Simulation summary

According to PBE, KNaGeAs₂ (Ima2) ((001) in-plane biaxial strain of -0.5%) has an energy relative to the unstrained cell of 0.239 meV/atom and a mean in-plane stress, positive in tension of -0.229 GPa.
According to PET-OMAD-S (machine-learned potential), W₂MoGeSi₅ (Cm) ((001) biaxial strain, ε∥ = +1.5%, ε⊥ = 0) has an energy relative to the unstrained cell of 9.281 meV/atom and a mean in-plane stress, positive in tension of 7.036 GPa.
According to PBE, chalcopyrite AgGaSe₂ ((001) in-plane biaxial strain of -1.2%) has an energy relative to the unstrained cell of 1.326 meV/atom and a mean in-plane stress, positive in tension of -0.642 GPa.
According to PET-MAD-S 1.6 (machine-learned potential), AuIn₄ (Ccce) ((010) in-plane biaxial strain of -1%) has an energy relative to the unstrained cell of 0.957 meV/atom and a mean in-plane stress, positive in tension of -0.644 GPa.
According to PBE, a two-dimensional (2D) nanosheet of Bi₂ScIn₃Sb₂Te₁₂ (strained +1.5% along both in-plane axes) has an energy relative to the unstrained cell of 2.944 meV/atom and a mean in-plane stress, positive in tension of 0.952 N/m.
According to WC, trigonal Cs₃Sb₂Br₉ (P3̄m1) (uniaxial strain ε = +2% along [11̄00]) has an energy relative to the unstrained cell of 0.678 meV/atom and a uniaxial stress, positive in tension of 0.290 GPa.
At the PET-OMAD-S+D3(BJ) (machine-learned potential) level, a two-dimensional (2D) nanosheet of Bi₂Te₂S (strained +2% along both in-plane axes) shows an energy relative to the unstrained cell of 5.273 meV/atom and a mean in-plane stress, positive in tension of 1.363 N/m.
At the PET-OMat-S+D3(BJ) (machine-learned potential) level, Ge3Si3N8 (C2) (+1.2% uniaxial strain along [001]) shows an energy relative to the unstrained cell of 0.989 meV/atom and a uniaxial stress, positive in tension of 2.507 GPa.
According to PET-MAD-S 1.6 (machine-learned potential), AgCu₂Sn (Amm2) ((100) in-plane biaxial strain of -0.75%) has an energy relative to the unstrained cell of 0.790 meV/atom and a mean in-plane stress, positive in tension of -1.047 GPa.
At the MACE-MPA-0 (machine-learned potential) level, HfZr₄CN₄ (R3̄m) ((112̄0) in-plane biaxial strain of +2%) shows an energy relative to the unstrained cell of 14.53 meV/atom and a mean in-plane stress, positive in tension of 9.172 GPa.
At the PBEsol+D3(BJ) level, 2H-SiC ((101̄0) in-plane biaxial strain of -1.5%) shows an energy relative to the unstrained cell of 9.029 meV/atom and a mean in-plane stress, positive in tension of -8.894 GPa.
At the PBE+D3(BJ) level, HfSnS3Se (Cm) (+1% biaxial strain in the (001) plane) shows an energy relative to the unstrained cell of 1.161 meV/atom and a mean in-plane stress, positive in tension of 0.861 GPa.